Relaxed structures from a DFT study of Cd on Ga's site at the threading screw (c-type) dislocation in GaN (P63mc)

They can include metastable forms and reference structures, such as a clean host or a free molecule. Learned potentials proposed many of the starting structures, and made any amorphous part.

The defect in the dipole's cell (CdGa335N336, net moment 1 μB), relaxed in r2SCAN:
672
Lattice="17.5781 -19.2567 2.5678 20.6375 19.2567 -2.5087 0 0 10.3674" pbc="T T T"
N 15.373 13.303 -1.383
N 16.963 10.536 -1.334
N 23.31 10.562 -1.304
N 24.892 13.332 -1.295
N 20.136 10.552 -1.241
N 18.543 13.313 -1.187
N 21.719 13.324 -1.162
N 20.112 16.084 -0.95
N 23.289 16.094 -0.995
Ga 13.748 8.697 -0.912
Ga 26.515 8.736 -0.892
Ga 15.343 11.452 -0.794
Ga 15.341 5.949 -0.654
Ga 24.924 5.98 -0.676
Ga 16.939 8.702 -0.679
Ga 23.328 8.725 -0.666
Ga 24.922 11.48 -0.735
Ga 20.133 8.717 -0.594
Ga 18.535 11.458 -0.616
Ga 21.73 11.469 -0.597
Ga 16.932 14.206 -0.569
Ga 18.537 5.964 -0.504
Ga 21.728 5.98 -0.506
Ga 20.126 14.212 -0.461
Ga 23.319 14.223 -0.512
N 4.251 3.241 -0.256
Ga 16.945 3.213 -0.322
Ga 20.128 3.227 -0.269
Ga 23.292 3.246 -0.327
Ga 18.514 16.957 -0.244
Ga 21.702 16.965 -0.23
Ga 12.196 0.461 0.02
Ga 15.381 0.467 -0.005
Ga 18.561 0.471 0.011
Ga 21.725 0.483 0.024
Ga 24.857 0.511 0.011
N 32.784 3.209 -0.02
N 7.497 3.23 0.056
N 9.262 0.388 0.232
Ga 2.634 2.288 0.224
Ga 5.829 2.285 0.349
Ga 23.373 -2.269 0.393
Ga 34.448 2.264 0.362
N 28.231 -3.177 0.509
Ga 13.824 -2.283 0.481
N 9.053 5.95 0.502
N 31.21 5.959 0.465
Ga 26.535 -2.258 0.638
Ga 31.205 2.306 0.685
N 10.619 8.703 0.7
N 29.651 8.734 0.724
Ga 24.97 -5.028 0.796
N 8.946 -3.144 0.772
N 10.739 3.213 0.807
N 29.484 3.179 0.788
Ga 32.86 5.029 0.822
N 7.428 -5.922 0.914
Ga 12.243 -5.022 0.904
Ga 10.633 -2.244 0.936
Ga 9.05 2.383 0.871
Ga 7.394 5.03 0.871
N 28.041 5.976 0.921
N 12.22 5.944 0.974
N 13.79 8.696 1.044
Ga 10.649 -7.768 1.134
Ga 26.565 -7.788 1.088
N 26.475 8.739 1.064
Ga 28.143 -5.01 1.2
N 31.354 -3.157 1.17
Ga 8.985 7.777 1.152
N 15.388 11.439 1.159
N 24.894 11.5 1.22
N 5.811 -3.163 1.311
Ga 29.674 5.015 1.305
N 15.369 5.92 1.303
N 24.89 5.959 1.28
N 16.961 8.687 1.275
N 23.308 8.723 1.288
N 18.551 11.463 1.337
Ga 9.061 -4.984 1.358
N 13.797 3.137 1.44
N 26.45 3.173 1.368
Ga 10.581 5.022 1.392
N 21.722 5.95 1.449
N 20.134 8.707 1.359
N 21.722 11.481 1.356
N 16.973 14.221 1.384
N 23.306 14.254 1.442
Ga 7.475 -7.769 1.492
Ga 29.737 -7.794 1.454
N 34.512 -3.171 1.522
Ga 29.697 -2.211 1.55
N 18.547 5.933 1.451
Ga 12.162 7.784 1.541
Ga 28.107 7.809 1.532
N 20.135 14.236 1.493
N 16.966 3.166 1.635
N 23.308 3.187 1.63
Ga 31.319 -5.038 1.694
N 7.161 -0.372 1.658
N 28.183 0.36 1.746
N 20.142 3.18 1.687
Ga 13.754 10.533 1.653
Ga 26.519 10.569 1.711
N 18.544 16.993 1.709
N 21.711 17.002 1.724
Ga 5.874 -5.03 1.78
N 1.022 -0.409 1.846
N 4.163 -0.39 1.8
Ga 26.516 5.059 1.809
Ga 15.345 7.78 1.844
Ga 24.927 7.812 1.846
Ga 15.369 13.251 1.847
Ga 7.396 -2.253 1.884
N 32.87 -0.377 1.867
N 36.064 -0.412 1.913
Ga 28.095 2.309 1.854
Ga 13.749 5.026 1.871
Ga 16.95 10.524 1.896
Ga 23.332 10.56 1.925
Ga 24.927 13.32 1.933
N 12.249 0.289 1.976
N 15.411 0.394 1.951
N 18.583 0.418 1.967
N 21.763 0.426 1.982
N 24.949 0.419 1.976
Ga 18.542 7.79 2.001
Ga 21.735 7.806 2.004
Ga 20.139 10.546 1.989
Ga 18.543 13.283 2.042
N 29.455 -0.277 2.112
Ga 12.227 2.218 2.055
Ga 16.946 5.041 2.102
Ga 23.33 5.064 2.091
Ga 21.733 13.302 2.067
N 18.613 -16.022 2.241
Ga 4.248 -2.279 2.183
Ga 32.897 -2.296 2.154
N 2.624 2.351 2.18
Ga 20.14 5.052 2.169
Ga 23.321 16.058 2.232
N 15.395 -16.029 2.29
N 17.015 -2.337 2.281
N 20.206 -2.326 2.268
Ga 8.804 0.341 2.305
Ga 15.377 2.287 2.321
Ga 24.915 2.323 2.297
N 34.461 2.345 2.318
N 5.807 2.38 2.298
Ga 20.128 16.041 2.277
N 13.836 -2.361 2.433
N 23.407 -2.323 2.354
Ga 18.556 2.3 2.404
Ga 21.737 2.311 2.408
N 17.003 -13.288 2.492
N 20.215 -13.283 2.504
N 18.614 -5.071 2.487
N 21.811 -5.064 2.54
N 13.789 -13.289 2.636
N 18.611 -10.548 2.601
N 17.012 -7.812 2.627
N 20.214 -7.806 2.617
N 15.419 -5.079 2.583
N 26.631 -2.34 2.619
Ga 2.601 0.462 2.582
Ga 5.717 0.474 2.579
N 23.427 -13.289 2.689
N 15.405 -10.551 2.675
N 21.817 -10.545 2.683
Ga 17.002 -0.454 2.704
Ga 20.175 -0.446 2.71
Ga 23.355 -0.433 2.742
Ga 26.542 -0.428 2.746
Ga 34.485 0.448 2.676
Ga 37.656 0.454 2.657
Ga 31.377 0.552 2.678
N 31.27 2.422 2.666
Ga 17.015 -16.973 2.79
N 13.813 -7.814 2.79
N 23.414 -7.801 2.76
N 25.007 -5.052 2.753
Ga 13.843 -0.46 2.753
N 8.965 2.269 2.826
N 7.423 5.06 2.824
N 32.853 5.096 2.776
N 25.017 -10.551 2.918
N 12.2 -10.536 2.902
N 12.232 -5.09 2.857
N 10.678 -2.422 2.895
N 26.602 -7.799 3.044
Ga 18.613 -3.202 2.982
Ga 21.798 -3.191 3.022
Ga 4.206 3.213 2.97
Ga 15.415 -14.225 3.11
Ga 18.608 -14.22 3.05
Ga 21.795 -14.22 3.142
N 10.608 -7.77 3.092
Ga 15.442 -3.21 3.067
Ga 10.715 -0.536 3.105
N 9.031 7.766 3.11
Ga 17.016 -11.471 3.229
Ga 20.203 -11.466 3.236
Ga 17.027 -5.961 3.203
Ga 20.207 -5.953 3.185
N 28.199 -5.063 3.16
Ga 24.989 -3.171 3.206
Ga 32.918 3.224 3.199
Ga 15.43 -8.72 3.336
Ga 18.614 -8.713 3.254
Ga 21.797 -8.708 3.324
Ga 23.387 -5.945 3.319
N 9.009 -4.991 3.319
Ga 7.379 3.178 3.268
N 29.63 5.062 3.274
Ga 13.826 -11.469 3.376
Ga 23.385 -11.469 3.402
N 7.43 -7.752 3.45
N 29.783 -7.8 3.411
Ga 13.853 -5.974 3.381
Ga 12.301 -3.241 3.362
N 10.627 4.97 3.353
Ga 24.974 -8.713 3.543
N 29.917 -2.478 3.512
N 12.203 7.751 3.499
N 28.063 7.808 3.489
Ga 12.238 -8.704 3.563
Ga 26.553 -5.955 3.617
N 31.41 -5.09 3.642
N 13.789 10.525 3.609
Ga 10.643 -11.47 3.666
Ga 10.654 -5.934 3.721
N 5.843 -4.979 3.738
Ga 28.171 -3.241 3.727
Ga 8.979 5.924 3.727
Ga 31.293 5.962 3.682
N 26.484 10.569 3.667
N 7.428 -2.171 3.843
N 27.975 2.266 3.814
N 13.795 4.985 3.829
N 26.458 5.041 3.766
N 15.376 7.762 3.799
N 24.894 7.802 3.802
N 16.966 10.53 3.849
N 15.381 13.291 3.799
Ga 9.061 -8.696 3.893
Ga 28.148 -8.717 3.876
Ga 29.647 3.248 3.88
Ga 10.571 8.696 3.927
N 20.14 10.548 3.943
N 23.312 10.561 3.879
N 24.894 13.33 3.888
Ga 29.745 -5.974 4.046
Ga 9.078 -3.166 3.976
N 12.242 2.175 4
Ga 10.565 3.136 4
N 23.305 5.038 4.045
N 18.552 7.777 3.954
N 21.724 7.793 3.957
Ga 29.701 8.723 3.954
N 18.551 13.304 3.996
N 21.722 13.321 4.022
Ga 7.476 -5.93 4.141
N 32.981 -2.276 4.102
N 4.253 -2.232 4.138
Ga 29.754 -0.709 4.126
N 16.966 5.011 4.056
N 20.139 5.026 4.122
Ga 28.098 5.988 4.148
Ga 12.153 5.929 4.202
N 20.12 16.079 4.233
N 23.293 16.092 4.189
N 15.382 2.246 4.274
N 24.879 2.285 4.25
Ga 13.748 8.695 4.272
Ga 26.519 8.733 4.292
Ga 31.393 -3.318 4.414
N 18.558 2.264 4.358
N 21.728 2.274 4.361
Ga 15.347 11.444 4.39
Ga 24.924 11.478 4.449
Ga 5.895 -3.176 4.535
N 2.645 0.502 4.535
N 5.849 0.535 4.512
Ga 15.343 5.947 4.53
Ga 24.922 5.988 4.512
Ga 16.941 8.699 4.505
Ga 23.329 8.726 4.518
N 31.285 0.392 4.644
N 34.485 0.483 4.627
N 37.671 0.491 4.611
Ga 26.503 3.269 4.581
Ga 20.136 8.714 4.59
Ga 18.538 11.452 4.568
Ga 21.732 11.468 4.587
Ga 16.941 14.192 4.616
N 17.015 -16.917 4.745
Ga 34.526 -3.237 4.745
N 13.778 -0.508 4.709
N 16.98 -0.49 4.658
N 20.165 -0.482 4.665
N 23.332 -0.477 4.697
N 26.461 -0.454 4.718
Ga 13.742 3.198 4.663
Ga 18.54 5.961 4.681
Ga 21.732 5.977 4.679
Ga 20.13 14.208 4.723
Ga 23.322 14.221 4.671
N 18.603 -3.225 4.937
Ga 7.507 -0.404 4.897
Ga 28.006 0.616 4.909
N 4.255 3.242 4.927
Ga 16.951 3.212 4.862
Ga 20.142 3.224 4.915
Ga 23.323 3.245 4.855
Ga 18.524 16.95 4.939
N 18.608 -14.173 5.005
N 15.395 -3.23 5.023
N 21.811 -3.22 4.979
Ga 4.258 -0.45 5.034
Ga 21.707 16.963 4.954
N 15.409 -14.176 5.065
N 21.804 -14.166 5.095
N 20.216 -5.962 5.139
Ga 1.057 -0.461 5.075
Ga 32.901 -0.525 5.08
Ga 36.085 -0.475 5.138
N 10.466 -0.406 5.085
N 32.861 3.235 5.138
N 17.01 -11.439 5.182
N 20.212 -11.436 5.189
N 18.613 -8.701 5.207
N 17.008 -5.965 5.157
N 25.031 -3.205 5.167
Ga 12.198 0.46 5.204
Ga 15.385 0.466 5.178
Ga 18.57 0.47 5.195
Ga 21.744 0.484 5.209
Ga 24.896 0.521 5.183
N 7.498 3.23 5.24
N 13.808 -11.434 5.33
N 15.408 -8.701 5.29
N 21.818 -8.702 5.278
N 13.798 -5.959 5.337
N 23.424 -5.959 5.275
N 12.168 -3.204 5.325
N 23.413 -11.448 5.356
N 9.264 0.388 5.416
Ga 2.639 2.288 5.408
Ga 15.431 -16.054 5.513
Ga 18.608 -16.048 5.468
N 12.201 -8.694 5.519
N 25.018 -8.716 5.499
Ga 17.008 -2.283 5.51
Ga 20.197 -2.278 5.496
Ga 5.831 2.285 5.532
N 10.608 -11.449 5.623
N 26.622 -5.955 5.576
Ga 23.386 -2.262 5.581
Ga 34.482 2.269 5.552
N 31.246 5.984 5.634
Ga 17.015 -13.299 5.72
Ga 20.197 -13.294 5.733
N 10.591 -5.932 5.681
Ga 18.612 -5.034 5.716
N 28.258 -3.17 5.688
Ga 13.825 -2.283 5.665
N 9.053 5.95 5.686
Ga 18.61 -10.543 5.831
N 28.197 -8.729 5.833
Ga 20.206 -7.786 5.847
Ga 15.427 -5.037 5.813
Ga 21.799 -5.027 5.769
Ga 26.577 -2.23 5.83
Ga 31.307 2.268 5.772
N 29.619 3.228 5.829
Ga 13.836 -13.292 5.864
Ga 23.378 -13.302 5.915
Ga 15.426 -10.543 5.905
Ga 21.795 -10.542 5.912
N 9.019 -8.694 5.85
Ga 17.02 -7.789 5.857
N 10.619 8.703 5.883
N 29.654 8.732 5.911
Ga 13.834 -7.788 6.02
Ga 23.392 -7.784 5.989
N 29.79 -5.958 6.003
Ga 24.982 -5.013 5.979
N 8.947 -3.144 5.956
N 10.74 3.213 5.991
Ga 32.878 5.029 6.014
Ga 24.979 -10.554 6.146
Ga 12.239 -10.538 6.125
N 7.428 -5.923 6.098
Ga 12.243 -5.022 6.088
Ga 10.633 -2.244 6.119
Ga 9.052 2.383 6.054
Ga 7.395 5.03 6.055
N 28.041 5.977 6.089
N 12.221 5.944 6.158
N 13.791 8.696 6.228
N 26.479 8.737 6.246
Ga 10.649 -7.768 6.318
Ga 26.567 -7.784 6.272
N 31.389 -3.187 6.345
Ga 8.985 7.777 6.336
N 15.389 11.438 6.343
Ga 28.15 -5.005 6.388
N 24.895 11.499 6.404
Ga 9.062 -4.984 6.542
N 5.813 -3.164 6.494
N 26.508 3.165 6.535
Ga 29.712 5.062 6.48
N 15.37 5.92 6.486
N 24.903 5.95 6.468
N 16.963 8.685 6.459
N 20.137 8.705 6.543
N 23.312 8.719 6.472
N 18.552 11.461 6.522
N 21.724 11.479 6.54
Ga 29.737 -7.796 6.638
N 13.799 3.137 6.624
Ga 10.582 5.022 6.576
N 18.55 5.932 6.635
N 21.729 5.945 6.633
N 16.975 14.219 6.57
N 23.306 14.254 6.626
Ga 7.476 -7.769 6.676
N 34.534 -3.194 6.701
Ga 12.162 7.784 6.724
Ga 28.109 7.804 6.727
N 20.136 14.235 6.677
Ga 29.751 -2.244 6.757
N 7.163 -0.372 6.842
N 28.338 0.342 6.848
N 16.97 3.165 6.819
N 23.336 3.179 6.81
Ga 13.755 10.533 6.837
Ga 31.33 -5.053 6.882
N 20.152 3.178 6.87
Ga 26.52 10.568 6.896
N 18.544 16.992 6.894
N 21.711 17.002 6.909
Ga 5.875 -5.031 6.963
N 1.028 -0.412 7.03
N 4.166 -0.391 6.984
N 32.923 -0.439 7.034
Ga 26.537 5.055 7.007
Ga 15.345 7.78 7.027
Ga 24.931 7.809 7.031
Ga 15.369 13.251 7.031
Ga 7.397 -2.253 7.068
N 36.081 -0.421 7.094
N 15.413 0.395 7.134
N 24.987 0.408 7.146
Ga 28.122 2.284 7.085
Ga 13.75 5.026 7.055
Ga 16.95 10.524 7.08
Ga 23.333 10.558 7.109
Ga 24.927 13.319 7.116
N 29.584 -0.308 7.225
N 12.25 0.289 7.159
N 18.59 0.418 7.15
N 21.778 0.424 7.165
Ga 12.229 2.218 7.238
Ga 18.544 7.789 7.185
Ga 21.738 7.803 7.188
Ga 20.14 10.544 7.173
Ga 18.544 13.283 7.226
Ga 32.925 -2.332 7.345
Ga 16.948 5.041 7.286
Ga 23.338 5.058 7.276
Ga 21.733 13.301 7.251
N 18.621 -16.021 7.423
Ga 4.25 -2.28 7.366
N 2.63 2.351 7.364
Ga 20.144 5.051 7.353
Ga 23.321 16.058 7.416
N 15.418 -16.026 7.468
N 17.018 -2.336 7.464
N 20.21 -2.326 7.451
N 23.414 -2.324 7.538
Ga 8.805 0.342 7.489
Ga 15.379 2.287 7.504
Ga 24.945 2.311 7.493
N 34.507 2.331 7.506
N 5.81 2.379 7.482
Ga 20.127 16.041 7.461
N 13.837 -2.361 7.616
Ga 18.561 2.3 7.586
Ga 21.751 2.309 7.59
N 17.009 -13.286 7.675
N 20.217 -13.282 7.688
N 18.615 -5.069 7.67
N 21.813 -5.062 7.723
N 31.45 2.3 7.657
N 13.801 -13.283 7.821
N 18.613 -10.546 7.784
N 17.014 -7.81 7.81
N 20.215 -7.805 7.8
N 15.42 -5.078 7.766
N 26.651 -2.329 7.8
Ga 2.605 0.462 7.766
Ga 5.718 0.473 7.763
Ga 31.423 0.472 7.84
Ga 37.664 0.452 7.84
N 23.428 -13.288 7.872
N 15.409 -10.548 7.859
N 21.819 -10.544 7.866
N 23.416 -7.799 7.943
N 25.012 -5.048 7.933
Ga 13.845 -0.46 7.937
Ga 17.005 -0.453 7.887
Ga 20.182 -0.445 7.894
Ga 23.37 -0.433 7.927
Ga 34.5 0.434 7.856
Ga 17.028 -16.972 7.973
N 13.816 -7.811 7.973
N 12.232 -5.09 8.04
Ga 26.569 -0.412 7.981
N 8.966 2.269 8.01
N 7.424 5.06 8.008
N 32.858 5.074 7.971
N 25.018 -10.55 8.102
N 12.206 -10.528 8.081
N 10.678 -2.422 8.079
Ga 18.612 -14.22 8.234
N 26.602 -7.798 8.228
Ga 18.615 -3.201 8.165
Ga 21.801 -3.19 8.207
Ga 4.209 3.213 8.154
Ga 15.424 -14.224 8.293
Ga 21.796 -14.22 8.326
N 10.608 -7.769 8.276
N 28.198 -5.062 8.345
Ga 15.444 -3.209 8.251
Ga 10.716 -0.536 8.289
N 9.032 7.766 8.294
Ga 17.019 -11.469 8.412
Ga 20.204 -11.465 8.419
Ga 18.615 -8.712 8.437
Ga 17.028 -5.96 8.386
Ga 20.208 -5.952 8.368
Ga 25.001 -3.166 8.387
Ga 32.935 3.188 8.371
N 29.633 5.189 8.394
Ga 15.432 -8.717 8.52
Ga 21.798 -8.707 8.507
Ga 23.39 -5.942 8.501
N 9.008 -4.99 8.503
Ga 12.301 -3.241 8.546
Ga 7.38 3.178 8.452
N 10.627 4.97 8.537
Ga 13.831 -11.464 8.559
Ga 23.385 -11.468 8.585
N 7.43 -7.752 8.633
N 29.784 -7.8 8.595
Ga 13.854 -5.972 8.564
Ga 12.241 -8.7 8.746
Ga 24.974 -8.713 8.726
N 29.921 -2.494 8.688
N 12.203 7.752 8.682
N 28.051 7.817 8.681
Ga 26.554 -5.954 8.801
N 31.414 -5.092 8.831
N 13.788 10.528 8.792
Ga 10.656 -11.458 8.857
Ga 10.654 -5.933 8.905
N 5.842 -4.979 8.922
Ga 28.182 -3.234 8.916
Cd 29.763 3.081 8.938
Ga 8.979 5.924 8.91
Ga 31.285 5.97 8.865
N 26.481 10.573 8.851
N 7.427 -2.171 9.027
N 27.736 2.055 8.997
N 13.794 4.985 9.012
N 26.463 5.02 8.963
N 15.375 7.764 8.983
N 24.892 7.798 8.986
Ga 9.061 -8.695 9.078
Ga 28.148 -8.717 9.06
N 18.55 7.78 9.137
N 21.721 7.796 9.14
Ga 10.571 8.697 9.111
Ga 29.699 8.721 9.132
Ga 29.745 -5.973 9.229
Ga 9.078 -3.166 9.16
N 12.24 2.176 9.183
Ga 10.564 3.136 9.183
N 16.963 5.012 9.24
N 23.298 5.039 9.228
Ga 7.476 -5.93 9.325
N 32.98 -2.281 9.296
N 4.253 -2.232 9.322
Ga 29.723 -0.697 9.315
N 20.134 5.028 9.306
Ga 28.117 5.975 9.324
N 24.815 2.27 9.439
Ga 12.152 5.93 9.385
N 15.378 2.246 9.457
N 18.548 2.264 9.54
N 21.703 2.272 9.542
Ga 31.385 -3.31 9.598
Ga 5.894 -3.176 9.719
N 2.643 0.502 9.719
N 5.848 0.535 9.696
N 16.974 -0.491 9.841
N 20.15 -0.485 9.847
N 31.289 0.393 9.814
N 34.485 0.479 9.813
N 37.669 0.491 9.795
Ga 13.739 3.199 9.846
Ga 26.466 3.226 9.777
N 17.031 -16.92 9.929
Ga 34.524 -3.235 9.932
N 13.775 -0.509 9.893
N 23.298 -0.487 9.878
N 26.36 -0.533 9.941
N 18.598 -3.227 10.12
Ga 7.506 -0.404 10.081
Ga 27.966 0.464 10.138
N 15.415 -14.178 10.249
N 18.611 -14.173 10.189
N 15.393 -3.23 10.207
N 21.799 -3.226 10.163
Ga 4.257 -0.449 10.218
N 21.805 -14.166 10.279
N 17.007 -5.966 10.341
N 20.212 -5.965 10.323
N 25.001 -3.236 10.347
Ga 1.055 -0.46 10.259
Ga 32.883 -0.501 10.258
Ga 36.082 -0.474 10.322
N 10.464 -0.406 10.269
N 17.011 -11.439 10.366
N 20.212 -11.437 10.372
N 18.612 -8.702 10.391
N 13.811 -11.437 10.514
N 23.413 -11.449 10.54
N 15.408 -8.701 10.474
N 21.816 -8.705 10.461
N 13.798 -5.957 10.52
N 23.416 -5.969 10.458
N 12.166 -3.204 10.509
Ga 15.45 -16.057 10.7
Ga 18.616 -16.049 10.653
N 12.205 -8.687 10.703
N 25.016 -8.719 10.683
Ga 17.005 -2.283 10.693
Ga 20.19 -2.28 10.679
N 10.627 -11.429 10.812
N 26.616 -5.961 10.761
Ga 17.017 -13.299 10.904
Ga 20.198 -13.294 10.917
N 10.59 -5.931 10.865
Ga 18.61 -5.035 10.9
Ga 13.835 -13.299 11.045
Ga 18.61 -10.543 11.015
N 9.018 -8.692 11.034
N 28.197 -8.729 11.017
Ga 17.02 -7.79 11.041
Ga 20.204 -7.788 11.031
Ga 15.427 -5.036 10.997
Ga 21.795 -5.032 10.952
Ga 23.379 -13.302 11.099
Ga 15.427 -10.545 11.088
Ga 21.794 -10.544 11.095
Ga 13.836 -7.785 11.204
Ga 23.388 -7.79 11.172
N 29.786 -5.955 11.186
Ga 24.979 -10.556 11.33
Ga 12.248 -10.53 11.312
